Computed values

GGA-PBEsol gives SrCuH3 (Cmc2_1) (external pressure of 2.5 GPa) a volume per atom of 11.3 Å3/atom.
r²SCAN predicts that In3AsS3 (Cm) (+4.5% uniaxial deformation along [001]) has a strain-induced change in total energy of 8.436 meV/atom and a uniaxial stress σ (positive in tension) of 2.144 GPa.
SCAN+rVV10 gives MgSc2SnO6 (R3) (at 4 GPa) a volume per atom of 11.2 Å3/atom.
GGA-PBEsol predicts that gallium vanadate (GaVO4) (F-43m) has a static εr of 4.9.
r²SCAN gives Mg2YRu2 (I4/mmm) a volume per atom of 20.1 Å3/atom.
r²SCAN predicts that CaCo2O6 (P-31m) (+2.25% uniaxial deformation along [11-20], cell otherwise fixed) (remark: doubtful: the cells may differ in a second way, such as a distortion that only some of them made, so their differences needn't come from the stated change) has a lowest zone-center optical phonon frequency (negative if imaginary) of -296.8 1/cm.
r2SCAN+D3(BJ) gives FeS (P4/nmm) (-2% uniaxial strain along [100]) (remark: without LO-TO splitting) an ω_max(Γ) of 432 1/cm.
PET-OMAD-S (machine-learned potential) gives Ba3Ti2S7 (I4/mmm) (external pressure of 1 GPa) (remark: without LO-TO splitting) an ω_max(Γ) of 338 1/cm.
r2SCAN+rVV10 gives GeSnS2Se2 (Pm) a volume per atom of 23.0 Å3/atom.
GGA-PBEsol gives LuTaO4 (Cmcm) (remark: without LO-TO splitting) an ω_max(Γ) of 902 1/cm.
AM05 predicts that LiCa2AlO4 (I-42m) (remark: doubtful: it includes the strain energy of another functional's geometry) has an E_f of -2.70 eV per atom.
DFT-LDA gives B11 TiAg an electronic DOS in a window of about ±0.2 eV centered on the Fermi energy of 0.507 states/eV per atom.
HSE predicts that ordered Mg0.5Zn0.5La (P4/mmm) has a stiffness matrix element C13 of 28.98 GPa, a stiffness matrix element C33 of 49.53 GPa, a stiffness matrix element C44 of 35.44 GPa, an isotropic Poisson ratio (VRH) of 0.256, a longitudinal wave velocity of the polycrystalline aggregate of 3.637 km s⁻¹ and a polycrystalline transverse sound velocity of 2.083 km s⁻¹.
MEAM (force field) gives MnNi5 (Cmmm) ([100]–[010] shear strain: +1.12%) a lowest zone-center optical phonon frequency (negative if imaginary) of 180.9 1/cm.
MACE-MPA-0 (machine-learned potential) gives HfPb2 (Cmcm) (remark: without LO-TO splitting) an ω_max(Γ) of 117 1/cm.
GGA-PBEsol predicts that TiNbSi4 (P-1) has a longitudinal wave velocity of the polycrystalline aggregate of 7.666 km s⁻¹, a polycrystalline transverse sound velocity of 4.522 km s⁻¹ and an elastic-constant Debye temperature TD of 614.2 K.